clean (0001) surface of ruthenium, reaction Ru(C6H6)(chd) → C12H13Ru* + H* (by C-H scission; Ru(C6H6)(chd) = (benzene)(1,3-cyclohexadiene)ruthenium), 1.01 nm² of surface per supercell by rev-vdW-DF2//r2SCAN+rVV10 (remark: not checked against measurements) → reaction energy (from the separated reactants to the adsorbed products, with the surface annealed) -3.08 eV
rutile TiO2, (111) film at +3% biaxial strain, space group Cc, the ideal rutile cell's axes a ≤ b by DFT-LDA (remark: not checked against measurements; functionals disagree on how polar it is; the cell is polar, so this may be a frozen ferroelectric's response; undoped rutile TiO2 comes out much too soft) → ionic polarization from formal charges 6.3 μC/cm²